Relaxed structures from a DFT study of Li on Ga's site in GaAl7N8 (Cm)

They can include metastable forms and reference structures, such as a clean host or a free molecule. Learned potentials proposed many of the starting structures, and made any amorphous part.

A periodic cell (Al28Ga3LiN32, charge -2), relaxed in DD-RSH-CAM with forces of up to 0.12 eV/Å left:
64
Lattice="-5.0094 -6.2314 -5.3961 5.0094 -6.2314 5.3961 -5.0098 -6.2314 5.3975" pbc="T T T"
Al -4.99 -7.789 -2.731
N -4.382 -9.355 -1.828
Al -2.484 -9.343 -1.804
N -4.413 -6.23 -1.79
Al -2.514 -6.23 -1.809
Al -2.485 -3.115 -1.804
Li -10.017 -12.46 0.002
Al -4.967 -12.461 0
Ga -5.013 -9.353 0
Al 0.016 -9.382 0.016
N -6.963 -9.345 -0.007
N -1.905 -9.34 -0.002
Al -5.002 -6.23 0.006
N -1.964 -6.23 0.001
N -1.905 -3.12 -0.002
Al 0.015 -3.078 0.016
Al -7.553 -10.919 0.897
N -4.392 -10.924 0.932
Al -2.47 -10.93 0.886
N -4.396 -7.765 0.909
Al -2.503 -7.798 0.908
N 0.616 -7.808 0.907
Al -2.503 -4.661 0.908
N 0.615 -4.652 0.906
N 0.639 -10.806 0.959
N 0.638 -1.654 0.959
N -6.9 -14.01 2.706
Al -5.003 -14.025 2.698
N -1.895 -14.023 2.707
N -6.9 -10.912 2.706
Al -5.003 -10.898 2.698
N -1.896 -10.899 2.707
Al 0.019 -10.902 2.665
Al -4.992 -7.756 2.719
N -1.887 -7.798 2.697
Al 0.011 -7.789 2.692
N -1.887 -4.662 2.697
Al 0.011 -4.671 2.691
N -4.354 -6.229 3.473
N -4.411 -15.575 3.595
Al -2.508 -15.576 3.588
N -4.379 -12.461 3.553
Al -2.475 -12.461 3.588
N -4.411 -9.348 3.595
Al -2.509 -9.346 3.588
N 0.627 -9.337 3.569
Al -2.524 -6.23 3.603
N 0.594 -6.23 3.574
Al 2.526 -6.229 3.619
Ga -5.015 -12.461 5.391
N -1.905 -12.461 5.399
N -1.954 -9.345 5.389
Ga -0.004 -9.338 5.397
N -1.876 -6.23 5.396
N 2.963 -6.23 5.388
Al -2.501 -14.023 6.302
Al -2.501 -10.899 6.302
N 0.614 -10.926 6.305
Al -2.544 -7.772 6.293
N 0.617 -7.767 6.328
Al 2.539 -7.76 6.282
N -1.899 -14.023 8.09
N -1.899 -10.899 8.09
Al 0.017 -10.935 8.115

A periodic cell (Al28Ga3LiN32, charge -1, net moment 1 μB), relaxed in DD-RSH-CAM:
64
Lattice="-5.0094 -6.2314 -5.3961 5.0094 -6.2314 5.3961 -5.0098 -6.2314 5.3975" pbc="T T T"
Al -4.984 -7.79 -2.722
Al -7.518 -9.354 -1.797
N -4.379 -9.355 -1.828
Al -2.485 -9.341 -1.807
N -4.412 -6.23 -1.795
Al -2.512 -6.23 -1.811
Al -2.485 -3.119 -1.807
N -6.958 -9.353 -0.002
Ga -5.009 -9.351 -0.006
N -1.898 -9.332 -0.002
Al -4.993 -6.23 0.004
N -1.954 -6.23 -0.007
N -1.897 -3.128 -0.002
Al -7.558 -10.912 0.904
N -4.378 -10.938 0.922
Al -2.48 -10.849 0.934
N -4.394 -7.77 0.908
Al -2.502 -7.782 0.905
N 0.618 -7.805 0.91
Al -2.502 -4.677 0.905
N 0.618 -4.655 0.91
N 0.618 -10.811 0.954
N 0.618 -1.649 0.954
N -6.897 -14.013 2.701
Al -5 -14.018 2.701
N -1.891 -14.029 2.715
N -6.898 -10.91 2.701
Al -5 -10.905 2.701
N -1.891 -10.894 2.715
Al 0.025 -10.901 2.674
Al -4.987 -7.762 2.711
N -1.888 -7.794 2.696
Al 0.011 -7.796 2.69
N -1.887 -4.665 2.696
Al 0.011 -4.664 2.691
N -4.372 -6.23 3.48
Al 2.512 -6.23 3.526
N -4.411 -15.572 3.589
N -4.375 -12.461 3.554
Al -2.477 -12.461 3.594
N -4.411 -9.351 3.589
Al -2.509 -9.337 3.599
N 0.631 -9.336 3.568
Al -2.528 -6.23 3.592
N 0.605 -6.23 3.589
Al -4.985 -15.601 5.409
Ga -5.008 -12.461 5.39
N -1.896 -12.461 5.399
Al -4.985 -9.322 5.408
N -1.949 -9.338 5.394
Ga 0 -9.341 5.39
Li -4.78 -6.23 5.393
N -1.898 -6.23 5.395
Al 0.003 -6.23 5.396
N 2.868 -6.23 5.392
Al -2.5 -14.026 6.29
Al -2.499 -10.897 6.29
N 0.616 -10.922 6.304
Al -2.548 -7.779 6.3
N 0.631 -7.754 6.317
Al 2.529 -7.842 6.331
N -1.895 -14.025 8.084
N -1.894 -10.897 8.084
Al 0.023 -10.929 8.107

A periodic cell (Al28Ga3LiN32, net moment 2 μB), relaxed in DD-RSH-CAM:
64
Lattice="-5.0094 -6.2314 -5.3961 5.0094 -6.2314 5.3961 -5.0098 -6.2314 5.3975" pbc="T T T"
Al -5.024 -7.777 -2.633
N -4.379 -9.347 -1.84
Al -2.479 -9.345 -1.802
N -4.416 -6.223 -1.792
Al -2.51 -6.225 -1.803
Al -2.492 -3.114 -1.819
Li -9.827 -12.355 -0.075
N -6.915 -12.458 -0.002
N -6.961 -9.352 -0.005
Ga -5.013 -9.351 0
N -1.9 -9.334 -0.001
Al -4.998 -6.226 0.014
N -1.954 -6.227 -0.003
N -1.906 -3.117 -0.004
Al -7.553 -10.905 0.908
N -4.382 -10.937 0.915
Al -2.486 -10.849 0.934
N -4.397 -7.769 0.904
Al -2.504 -7.784 0.906
N 0.617 -7.806 0.914
Al -2.508 -4.68 0.909
N 0.618 -4.634 0.911
N 0.613 -10.829 0.962
N 0.677 -1.743 1.012
N -6.894 -14.012 2.709
Al -4.996 -14.019 2.711
N -1.9 -14.023 2.71
N -6.902 -10.911 2.701
Al -5.005 -10.911 2.691
N -1.897 -10.892 2.715
Al 0.012 -10.892 2.687
Al -4.995 -7.765 2.698
N -1.891 -7.791 2.698
Al 0.006 -7.793 2.692
N -1.89 -4.666 2.697
Al 0.005 -4.665 2.693
N -4.379 -6.24 3.492
Al 2.508 -6.229 3.528
N -4.415 -15.575 3.595
Al -2.518 -15.592 3.601
N -4.381 -12.459 3.557
Al -2.489 -12.45 3.6
N -4.415 -9.351 3.58
Al -2.508 -9.335 3.592
N 0.628 -9.334 3.567
Al -2.528 -6.232 3.585
N 0.602 -6.227 3.587
Al -5.027 -9.383 5.348
Al -4.993 -15.6 5.412
Ga -5.013 -12.468 5.39
N -1.901 -12.46 5.399
Ga 0.006 -9.351 5.386
N -1.946 -9.341 5.392
Al 0.007 -6.222 5.388
N 2.876 -6.233 5.395
Al -2.502 -14.024 6.292
Al -2.494 -10.899 6.294
N 0.615 -10.923 6.308
Al -2.428 -7.779 6.303
N 0.609 -7.753 6.316
Al 2.494 -7.839 6.331
N -1.897 -14.022 8.083
N -1.895 -10.897 8.086
Al 0.018 -10.928 8.107

A periodic cell (Al28Ga3LiN32, charge +2), relaxed in DD-RSH-CAM with forces of up to 0.43 eV/Å left:
64
Lattice="-5.0094 -6.2314 -5.3961 5.0094 -6.2314 5.3961 -5.0098 -6.2314 5.3975" pbc="T T T"
N -4.067 -6.862 -4.076
N -4.071 -5.603 -4.079
Al -5.068 -7.693 -2.508
Al -2.525 -9.35 -1.854
N -4.411 -9.309 -1.887
Al -2.517 -6.23 -1.748
N -4.427 -6.23 -1.586
N -7.013 -9.381 -0.004
Ga -5.024 -9.339 -0.015
N -1.931 -9.34 -0.02
N -1.946 -6.229 0.03
Ga -0.005 -6.229 0.012
N -1.931 -3.119 -0.021
Al -7.279 -11 0.864
N -4.411 -10.917 0.895
Al -2.513 -10.931 0.881
N -4.43 -7.789 0.936
Al -2.555 -7.78 0.93
N 0.603 -7.847 0.907
Al -2.554 -4.678 0.929
N 0.604 -4.611 0.907
N -6.906 -13.997 2.705
Al -4.995 -13.993 2.651
N -1.905 -14.013 2.695
N -6.907 -10.925 2.706
Al -4.997 -10.928 2.652
N -1.906 -10.908 2.695
Al -5.019 -7.76 2.714
N -1.907 -7.808 2.682
Al -0.028 -7.8 2.685
N -1.907 -4.652 2.683
Al -0.027 -4.659 2.686
Al -0.059 -11 2.886
N 0.597 -9.383 3.506
Al 2.483 -9.34 3.542
N -4.354 -6.228 3.474
N 0.602 -6.229 3.497
N -4.427 -15.559 3.568
Al -2.519 -15.591 3.578
N -4.401 -12.46 3.561
Al -2.515 -12.461 3.606
N -4.427 -9.363 3.569
Al -2.519 -9.331 3.579
Al -2.508 -6.23 3.56
Al 2.494 -6.23 3.565
Al -5.165 -15.268 5.184
Al -5.164 -9.65 5.186
N -1.737 -6.23 5.299
Al 0.144 -6.23 5.31
N -1.946 -12.461 5.413
Ga -0.013 -9.352 5.379
N -2.002 -9.31 5.392
N 2.925 -6.229 5.367
Al -0.04 -12.461 5.529
Al -2.506 -14.036 6.304
Al -2.506 -10.886 6.304
N 0.581 -10.901 6.33
N 0.599 -7.773 6.29
Al 2.5 -7.759 6.276
Al -2.269 -7.691 6.26
N -1.913 -14.031 8.081
N -1.913 -10.891 8.081
Al -0.008 -10.93 8.105
Li -0.246 -12.427 10.472

A periodic cell (Al28Ga3LiN32, charge +3, net moment 1 μB), relaxed in DD-RSH-CAM with forces of up to 0.67 eV/Å left:
64
Lattice="-5.0094 -6.2314 -5.3961 5.0094 -6.2314 5.3961 -5.0098 -6.2314 5.3975" pbc="T T T"
Al -5.001 -7.799 -2.724
N -4.387 -9.347 -1.832
Al -2.523 -9.33 -1.814
Al -2.523 -6.247 -1.781
Al -2.51 -3.147 -1.755
N -4.427 -6.253 -1.749
Ga -4.995 -9.328 -0.056
N -6.972 -9.358 -0.005
N -1.933 -9.356 0.011
N -1.972 -6.246 0.021
Ga -0.028 -6.221 0.015
N -1.917 -3.136 0.02
Al -0.004 -3.102 0.06
Al -7.013 -10.959 0.901
Al -2.559 -10.915 0.904
N 0.593 -7.879 0.905
Al -2.511 -7.784 0.932
Al -2.505 -4.683 0.922
N 0.606 -4.667 0.913
N -4.493 -10.893 0.966
N -4.403 -7.766 0.957
N 0.636 -1.641 0.958
Al -5.164 -8.113 2.554
N -6.923 -14.008 2.719
N -1.886 -14.015 2.703
Al -5.043 -13.931 2.659
N -6.915 -10.916 2.73
N -1.925 -10.902 2.701
Al 0.004 -7.851 2.668
N -1.909 -7.809 2.713
N -1.9 -4.652 2.717
Al 0.02 -4.635 2.668
Al -4.992 -10.933 2.78
Al -0.148 -10.936 3.078
N -4.424 -15.446 3.524
N 0.5 -6.25 3.539
Al -2.505 -15.54 3.572
N -4.387 -12.458 3.591
Al -2.51 -12.502 3.606
N -4.427 -9.351 3.634
N 0.616 -9.374 3.567
Al -2.537 -9.33 3.625
Al -1.991 -6.234 3.65
Al 2.442 -6.228 3.599
N -4.17 -5.49 4.258
Al -5.12 -15.394 5.217
N -4.192 -17.387 5.262
N -1.918 -12.484 5.409
N -1.955 -9.372 5.398
Ga -0.027 -9.331 5.437
N -1.73 -6.309 5.448
Al 0.197 -6.277 5.416
N 2.813 -6.233 5.393
Al -0.025 -12.488 5.463
Li 4.623 -6.576 5.593
Al -2.54 -14.034 6.282
Al -2.528 -10.922 6.289
Al -2.536 -7.803 6.316
N 0.622 -7.81 6.337
Al 2.487 -7.814 6.317
N 0.602 -10.961 6.355
Al -0.096 -10.661 8.015
N -1.939 -14.031 8.105
N -1.917 -10.915 8.107

A periodic cell (Al28Ga3LiN32, charge +4), relaxed in HSE06 with forces of up to 0.75 eV/Å left:
64
Lattice="-5.0094 -6.2314 -5.3961 5.0094 -6.2314 5.3961 -5.0098 -6.2314 5.3975" pbc="T T T"
Al -4.983 -7.77 -2.707
Al -7.528 -9.378 -1.76
N -4.391 -9.333 -1.814
Al -2.531 -9.309 -1.785
N -4.418 -6.231 -1.789
Al -2.521 -6.231 -1.807
Al -2.531 -3.153 -1.785
N -6.931 -9.353 -0.002
Ga -5.014 -9.352 -0.038
Al 0.012 -9.373 0.032
N -1.905 -9.335 -0.003
N -1.965 -6.231 -0.01
Ga -0.03 -6.231 -0.006
N -1.905 -3.127 -0.003
Al 0.012 -3.088 0.031
N -6.944 -12.463 0.059
Al -5.004 -12.462 0.096
Li -9.094 -12.462 0.338
N -4.365 -10.938 0.939
N -4.406 -7.75 0.933
N 0.598 -7.8 0.899
Al -2.514 -7.745 0.898
Al -2.514 -4.717 0.898
N 0.597 -4.662 0.9
Al -7.504 -10.836 0.967
N 0.66 -10.782 0.981
N 0.66 -1.68 0.981
Al -2.576 -10.606 1.098
Al -5.167 -8.072 2.537
Al -0.021 -7.917 2.636
Al -0.021 -4.545 2.636
N -6.875 -14.025 2.73
N -1.891 -14.036 2.742
N -6.875 -10.9 2.73
N -1.891 -10.889 2.742
Al 0.026 -10.923 2.689
N -1.915 -7.809 2.689
N -1.915 -4.653 2.689
Al -5.006 -13.98 2.753
Al -5.006 -10.945 2.753
Al 2.187 -6.231 3.086
N -4.425 -15.59 3.61
N -4.362 -12.462 3.586
Al -2.481 -12.462 3.606
N 0.618 -9.36 3.583
N -4.425 -9.335 3.61
Al -2.519 -9.316 3.636
Al -1.866 -6.231 3.613
N 0.404 -6.231 3.584
N 4.066 -6.231 5.007
N -1.911 -12.462 5.407
Al -0.014 -12.462 5.382
N -1.921 -9.341 5.394
Ga -0.005 -9.341 5.359
Al -2.545 -14.041 6.201
Al -2.545 -10.884 6.201
N 0.603 -10.943 6.329
N 0.644 -7.756 6.335
Al -2.494 -7.857 6.363
Al 2.433 -8.087 6.494
Al -0.158 -10.621 7.933
N -1.983 -14.03 8.057
N -1.983 -10.895 8.058
N -0.333 -12.463 9.489

A periodic cell (Al28Ga3LiN32, charge +4), relaxed in r2SCAN with forces of up to 0.41 eV/Å left:
64
Lattice="-5.0094 -6.2314 -5.3961 5.0094 -6.2314 5.3961 -5.0098 -6.2314 5.3975" pbc="T T T"
Al -5.006 -7.756 -2.699
N -4.403 -9.319 -1.816
Al -2.538 -9.309 -1.781
N -4.43 -6.231 -1.776
Al -2.532 -6.231 -1.803
N -6.949 -9.353 0.006
Al -0.006 -9.364 0.021
Ga -5.025 -9.336 -0.02
N -1.914 -9.328 0.001
N -1.979 -6.231 -0.007
Ga -0.04 -6.231 -0.001
N -1.914 -3.134 0.001
Al -0.006 -3.099 0.021
N -6.94 -12.462 0.053
Al -4.995 -12.463 0.098
Li -9.003 -12.463 0.221
N -4.369 -10.937 0.941
N 0.592 -7.813 0.903
Al -2.525 -7.744 0.906
Al -2.525 -4.718 0.907
N 0.592 -4.649 0.903
Al -7.495 -10.844 0.968
N 0.637 -10.803 0.968
N -4.416 -7.742 0.957
N 0.636 -1.66 0.968
Al -2.575 -10.611 1.09
Al -5.161 -7.992 2.598
Al -0.017 -7.915 2.644
Al -0.018 -4.548 2.644
N -6.893 -14.023 2.732
N -1.905 -14.032 2.742
N -6.893 -10.902 2.732
N -1.904 -10.893 2.742
Al 0.003 -10.937 2.697
N -1.915 -7.811 2.695
N -1.916 -4.651 2.695
Al -5.019 -13.995 2.751
Al -5.019 -10.93 2.751
Al 2.221 -6.231 3.178
N -4.433 -15.599 3.612
Al -2.528 -15.606 3.641
N -4.384 -12.462 3.58
Al -2.503 -12.462 3.614
N 0.606 -9.375 3.58
Al 2.471 -9.384 3.615
N -4.433 -9.326 3.612
Al -2.528 -9.319 3.64
Al -1.871 -6.231 3.605
N 0.402 -6.231 3.591
N 4.29 -6.231 4.882
N -1.926 -12.462 5.409
Al -0.029 -12.462 5.397
Ga -0.015 -9.358 5.376
N -1.94 -9.34 5.402
Al -2.548 -14.036 6.223
Al -2.548 -10.889 6.223
N 0.64 -7.757 6.337
N 0.593 -10.952 6.353
Al -2.485 -7.849 6.364
Al 2.434 -8.082 6.486
Al -0.152 -10.701 7.994
N -2.005 -14.033 8.071
N -2.005 -10.892 8.07
N -0.126 -12.462 9.279

A periodic cell (Al28Ga3LiN32, net moment 2 μB), relaxed in HSE06 with forces of up to 0.14 eV/Å left:
64
Lattice="-5.0094 -6.2314 -5.3961 5.0094 -6.2314 5.3961 -5.0098 -6.2314 5.3975" pbc="T T T"
Al -4.991 -7.786 -2.719
N -4.381 -9.351 -1.826
Al -7.513 -9.348 -1.793
Al -2.49 -9.331 -1.799
N -4.41 -6.23 -1.796
Al -2.509 -6.23 -1.809
Al -2.49 -3.129 -1.799
N -6.912 -12.461 0.004
Al -4.998 -12.461 0.011
N -6.953 -9.35 0.004
Ga -5.009 -9.353 -0.008
N -1.899 -9.33 0
Al -4.998 -6.23 -0.002
N -1.949 -6.23 -0.003
N -1.899 -3.13 -0.001
Li -9.856 -12.456 0.14
Al -7.554 -10.907 0.905
N -4.378 -10.933 0.921
Al -2.476 -10.854 0.933
N 0.611 -10.819 0.936
N -4.391 -7.76 0.922
Al -2.494 -7.783 0.903
N 0.619 -7.806 0.913
Al -2.495 -4.676 0.903
N 0.618 -4.654 0.914
N 0.611 -1.64 0.936
N -6.9 -14.013 2.696
Al -5.001 -14.007 2.703
N -1.891 -14.03 2.716
N -6.9 -10.91 2.696
Al -5.001 -10.915 2.703
N -1.891 -10.892 2.716
Al 0.019 -10.905 2.677
Al -5.026 -7.851 2.683
N -1.884 -7.799 2.697
Al 0.016 -7.799 2.69
N -1.884 -4.661 2.696
Al 0.017 -4.661 2.691
N -4.318 -6.23 3.375
Al 2.489 -6.23 3.541
N -4.411 -15.564 3.596
N -4.373 -12.461 3.561
Al -2.473 -12.461 3.596
N -4.411 -9.359 3.596
Al -2.504 -9.344 3.603
N 0.629 -9.34 3.569
Al -2.407 -6.23 3.595
N 0.592 -6.23 3.596
Al -4.993 -15.589 5.41
Ga -5.008 -12.462 5.393
N -1.894 -12.461 5.403
Al -4.993 -9.334 5.41
N -1.943 -9.341 5.4
Ga 0 -9.338 5.388
N 2.891 -6.23 5.393
Al -2.502 -14.021 6.29
Al -2.502 -10.902 6.291
N 0.618 -10.932 6.317
Al -2.544 -7.784 6.301
N 0.631 -7.759 6.317
Al 2.533 -7.838 6.329
N -1.901 -14.022 8.097
N -1.901 -10.9 8.097
Al -0.018 -10.84 8.078

A periodic cell (Al28Ga3LiN32, charge +1, net moment 3 μB), relaxed in HSE06 with forces of up to 0.35 eV/Å left:
64
Lattice="-5.0094 -6.2314 -5.3961 5.0094 -6.2314 5.3961 -5.0098 -6.2314 5.3975" pbc="T T T"
Al -5.003 -7.786 -2.717
Al -7.51 -9.354 -1.798
N -4.382 -9.345 -1.835
Al -2.497 -9.34 -1.812
N -4.415 -6.238 -1.791
Al -2.51 -6.237 -1.803
Al -2.484 -3.128 -1.791
N -6.917 -12.462 0.002
Al -4.99 -12.466 0.005
Ga -5 -9.352 -0.017
N -6.946 -9.346 0
N -1.903 -9.343 -0.004
Al -5.002 -6.238 0.007
N -1.948 -6.238 -0.002
N -1.9 -3.131 0.004
Al -7.437 -10.904 0.917
N -4.388 -10.937 0.922
Al -2.5 -10.858 0.934
N -4.386 -7.767 0.918
Al -2.492 -7.786 0.909
N 0.626 -7.821 0.919
Al -2.489 -4.682 0.906
N 0.619 -4.65 0.916
N 0.6 -1.601 0.925
N 0.674 -10.728 1.004
N -6.905 -14.015 2.697
Al -5.006 -14.012 2.697
N -1.898 -14.034 2.715
N -6.891 -10.913 2.714
Al -4.994 -10.92 2.713
N -1.896 -10.902 2.71
Al -5.023 -7.853 2.676
N -1.878 -7.804 2.7
Al 0.017 -7.806 2.696
N -1.88 -4.667 2.699
Al 0.018 -4.66 2.693
Al -0.011 -10.914 2.764
N -4.316 -6.233 3.375
Al 2.493 -6.236 3.534
N -4.413 -15.577 3.591
N -4.379 -12.472 3.563
Al -2.485 -12.474 3.6
N -4.411 -9.359 3.596
Al -2.51 -9.344 3.602
N 0.631 -9.346 3.572
Al -2.405 -6.233 3.588
N 0.593 -6.235 3.593
Al -5.03 -15.533 5.359
Ga -5.013 -12.454 5.39
N -1.898 -12.461 5.401
Al -5.002 -9.33 5.403
N -1.95 -9.337 5.397
Ga -0.006 -9.341 5.401
Li -4.898 -6.269 5.408
N 2.909 -6.232 5.394
Al -2.49 -14.021 6.289
Al -2.502 -10.901 6.289
N 0.621 -10.938 6.317
Al -2.539 -7.782 6.305
N 0.626 -7.761 6.315
Al 2.527 -7.841 6.329
N -1.897 -14.031 8.094
N -1.901 -10.906 8.092
Al -0.024 -10.85 8.069

A periodic cell (Al28Ga3LiN32, charge +4), relaxed in r2SCAN with forces of up to 0.89 eV/Å left:
64
Lattice="-5.0094 -6.2314 -5.3961 5.0094 -6.2314 5.3961 -5.0098 -6.2314 5.3975" pbc="T T T"
Al -5.007 -7.757 -2.695
Al -7.539 -9.377 -1.756
N -4.404 -9.317 -1.817
Al -2.542 -9.306 -1.78
N -4.43 -6.231 -1.774
Al -2.533 -6.231 -1.794
N -6.955 -9.352 0.008
Al -0.007 -9.366 0.021
Ga -5.028 -9.338 -0.023
N -1.917 -9.322 0.004
N -1.98 -6.231 0
Ga -0.042 -6.231 0
N -1.917 -3.14 0.005
Al -0.007 -3.096 0.021
N -6.933 -12.462 0.059
Al -4.984 -12.463 0.092
Li -8.997 -12.463 0.168
N -4.367 -10.935 0.939
N 0.59 -7.817 0.901
Al -2.531 -7.741 0.913
Al -2.531 -4.721 0.913
N 0.59 -4.646 0.901
Al -7.5 -10.844 0.968
N 0.627 -10.814 0.969
N -4.423 -7.744 0.959
N 0.627 -1.649 0.969
Al -2.571 -10.61 1.09
Al -5.164 -7.992 2.601
Al -0.009 -7.915 2.644
Al -0.009 -4.547 2.644
N -6.891 -14.021 2.731
Al -5.014 -13.992 2.75
N -1.906 -14.035 2.745
N -6.892 -10.904 2.731
Al -5.014 -10.933 2.75
N -1.907 -10.889 2.744
Al 0.002 -10.937 2.702
N -1.908 -7.809 2.697
N -1.908 -4.653 2.697
Al 2.235 -6.231 3.177
N -4.436 -15.599 3.61
N -4.387 -12.462 3.583
Al -2.508 -12.462 3.61
N 0.606 -9.377 3.579
Al 2.468 -9.387 3.616
N -4.436 -9.326 3.611
Al -2.53 -9.316 3.64
Al -1.857 -6.231 3.609
N 0.415 -6.231 3.585
N 4.29 -6.229 4.892
N -1.926 -12.462 5.405
Al -0.029 -12.463 5.397
Ga -0.018 -9.356 5.373
N -1.945 -9.341 5.404
Al -2.552 -14.033 6.223
Al -2.552 -10.891 6.223
N 0.642 -7.76 6.335
N 0.586 -10.95 6.355
Al -2.491 -7.849 6.365
Al 2.438 -8.084 6.487
Al -0.154 -10.701 7.996
N -2.005 -14.038 8.068
N -2.005 -10.886 8.068
N -0.113 -12.461 9.277

A periodic cell (Al28Ga3LiN32, net moment 2 μB), relaxed in DD-RSH-CAM with forces of up to 0.17 eV/Å left:
64
Lattice="-5.0094 -6.2314 -5.3961 5.0094 -6.2314 5.3961 -5.0098 -6.2314 5.3975" pbc="T T T"
Al -4.989 -7.788 -2.72
N -4.379 -9.352 -1.828
Al -7.513 -9.349 -1.793
Al -2.49 -9.331 -1.799
N -4.41 -6.23 -1.797
Al -2.509 -6.23 -1.806
Al -2.49 -3.129 -1.8
N -6.914 -12.461 0.006
Al -5.002 -12.462 0.013
Ga -5.008 -9.352 -0.008
N -6.952 -9.348 0.002
N -1.9 -9.332 0
Al -4.997 -6.23 -0.004
N -1.951 -6.23 0
N -1.899 -3.127 -0.001
Li -9.831 -12.457 0.15
Al -7.554 -10.902 0.907
N -4.381 -10.934 0.923
Al -2.484 -10.849 0.938
N 0.615 -10.815 0.941
N -4.391 -7.758 0.922
Al -2.495 -7.784 0.902
N 0.619 -7.807 0.914
Al -2.496 -4.675 0.902
N 0.618 -4.653 0.914
N 0.615 -1.644 0.941
N -6.9 -14.012 2.699
Al -5.002 -14.005 2.704
N -1.892 -14.031 2.715
N -6.9 -10.911 2.699
Al -5.002 -10.917 2.704
N -1.891 -10.892 2.715
Al 0.021 -10.903 2.676
Al -5.026 -7.855 2.678
N -1.883 -7.798 2.696
Al 0.016 -7.801 2.688
N -1.883 -4.662 2.695
Al 0.016 -4.658 2.689
N -4.312 -6.23 3.363
Al 2.479 -6.23 3.534
N -4.41 -15.565 3.595
N -4.371 -12.461 3.56
Al -2.473 -12.461 3.595
N -4.411 -9.359 3.596
Al -2.504 -9.343 3.604
N 0.63 -9.339 3.568
Al -2.399 -6.23 3.596
N 0.587 -6.23 3.595
Al -4.991 -15.591 5.413
Ga -5.006 -12.462 5.393
N -1.895 -12.461 5.403
Al -4.991 -9.331 5.413
N -1.943 -9.343 5.398
Ga 0.002 -9.339 5.388
N 2.873 -6.23 5.391
Al -2.503 -14.022 6.289
Al -2.504 -10.901 6.29
N 0.618 -10.934 6.317
Al -2.545 -7.789 6.304
N 0.628 -7.757 6.32
Al 2.525 -7.843 6.333
N -1.899 -14.02 8.097
N -1.9 -10.902 8.097
Al -0.018 -10.836 8.073

A periodic cell (Al28Ga3LiN32, charge +1, net moment 3 μB), relaxed in DD-RSH-CAM with forces of up to 0.30 eV/Å left:
64
Lattice="-5.0094 -6.2314 -5.3961 5.0094 -6.2314 5.3961 -5.0098 -6.2314 5.3975" pbc="T T T"
Al -4.999 -7.791 -2.723
Al -7.51 -9.354 -1.797
N -4.381 -9.347 -1.835
Al -2.498 -9.341 -1.813
N -4.416 -6.239 -1.792
Al -2.511 -6.238 -1.804
Al -2.484 -3.127 -1.789
N -6.921 -12.463 0.003
Al -4.995 -12.467 0.007
Ga -5 -9.351 -0.017
N -6.947 -9.346 0
N -1.904 -9.343 -0.002
Al -5.001 -6.238 0.008
N -1.949 -6.238 -0.004
N -1.9 -3.131 0.005
Al 0.014 -3.096 0.014
Al -7.424 -10.903 0.918
N -4.392 -10.938 0.925
Al -2.511 -10.853 0.937
N -4.386 -7.766 0.919
Al -2.494 -7.783 0.909
N 0.625 -7.822 0.92
Al -2.489 -4.684 0.905
N 0.62 -4.65 0.916
N 0.603 -1.605 0.928
N 0.68 -10.717 1.011
N -6.902 -14.016 2.699
Al -5.006 -14.01 2.696
N -1.897 -14.035 2.714
N -6.891 -10.912 2.716
Al -4.995 -10.921 2.715
N -1.896 -10.902 2.707
Al -5.024 -7.856 2.673
N -1.878 -7.805 2.699
Al 0.016 -7.806 2.693
N -1.879 -4.666 2.698
Al 0.019 -4.658 2.69
Al -0.013 -10.913 2.774
N -4.311 -6.232 3.365
Al 2.483 -6.236 3.525
N -4.414 -15.579 3.591
N -4.378 -12.472 3.561
Al -2.486 -12.475 3.598
N -4.413 -9.358 3.596
Al -2.512 -9.344 3.604
N 0.632 -9.346 3.566
Al -2.397 -6.233 3.586
N 0.589 -6.235 3.593
Al -5.03 -15.521 5.358
Ga -5.01 -12.453 5.392
N -1.898 -12.461 5.4
N -1.948 -9.338 5.395
Ga -0.003 -9.341 5.398
Li -4.867 -6.283 5.426
N 2.888 -6.231 5.391
Al -2.493 -14.02 6.287
Al -2.503 -10.9 6.286
N 0.622 -10.938 6.316
Al -2.546 -7.789 6.308
N 0.627 -7.758 6.316
Al 2.523 -7.847 6.333
N -1.897 -14.03 8.093
N -1.901 -10.907 8.092
Al -0.025 -10.847 8.063
